Simulation summary

r²SCAN run on ZnO (zinc(II) oxide) (P6₃mc, #186), WZ, (0001)[21̄1̄0] shear loading, other σ_ij = 0 finished: strain normal to the plane (at 1.4% shear strain) = 0.0 %, strain normal to the plane (at 3.5% shear strain) = 0.0 %, strain normal to the plane (at 7% shear strain) = 0.1 %, strain normal to the plane (at 10.5% shear strain) = 0.2 %, strain normal to the plane (at 14% shear strain) = 0.4 %, strain normal to the plane (at 17.5% shear strain) = 0.4 %